Computed values

| Compound | Symmetry | System | Method | Formation energy [eV/atom] |
|---|---|---|---|---|
| cryolite-type ScNa3Cl6 | - | - | PBE | -2.0 |
| tetragonal FeLa2SrO5 | I4/mcm | - | PBE | -2.6 |
| Tl2PbSb2O5 | Cm | no spin | vdW-DF-cx | -1.1 |
| orthorhombic CdSrSb2 | Imm2 | - | r²SCAN+rVV10 | -0.7 |